Calculated properties

A Zn atom (bonded to 4 O at 1.95 to 2.03 Å) in InGaZnO4 (amorphous, low density, 5.24 g/cm³) (non-defective cell, melt-quench realization 5) was studied in r²SCAN (remark: such values missed their lab check; a learned potential made the glass), where its ⁶⁷Zn quadrupole coupling C_Q (eQV_zz/h) equals -13.0 MHz and its EFG asymmetry parameter η equals 0.79.